Computed values

## Ca4MgAg (#123), Cd substituting for Ag (Cd_Ag), sublattice concentration 1/4
GGA-PBEsol results
substitution energy E_sub: -0.08 eV

## VRh (#123), Zr substituting for vanadium (Zr_V), sublattice concentration 1/16
LDA results
remark: doubtful: it includes the strain energy of another functional's geometry
substitution energy E_sub: -0.43 eV